single Ta atom adsorbed on Al(111) at a biaxial strain of −3%
functional: r2SCAN+rVV10
shortest distance to an Al atom at the transition state of the lowest-barrier hop: 2.52 Å
perpendicular height at the transition state for the most favourable hop, referenced to the clean surface's highest atom: 1.84 Å
Hirshfeld spin moment (absolute value) of the diffusing adatom at the top of the lowest hopping barrier: 1.23 μ_B